{"formula": "Fe-Co-Pt-Ni compound Fe2Co2Pt4Ni5", "sg": "Cm", "xc": "PET-OMat-S (machine-learned potential)", "lowest optical phonon at the zone centre (negative if imaginary) [cm⁻¹]": 84.67}
{"formula": "Ga6PSb5", "sg": "Pmmm", "xc": "DFT-PBEsol", "lowest optical phonon at the zone centre (negative if imaginary) [cm⁻¹]": -45.91}